Compound  Symmetry  Functional  Volume [Å³/atom]
ZrHf<sub>2</sub>SiO<sub>8</sub>  P2  MS2  10.8